Computed values

Calculations on monoclinic HfO2 (space group P21/c) with r²SCAN yield a distance from hafnium to the closest atom in its first coordination shell of 2.034 Å and a distance from Hf to its farthest first-shell neighbor of 2.237 Å.
Calculations on K2PbHfTe4 (space group P2/m) with HSE yield a distance from hafnium to the closest atom in its first coordination shell of 2.884 Å and a distance from Hf to its farthest first-shell neighbor of 2.967 Å.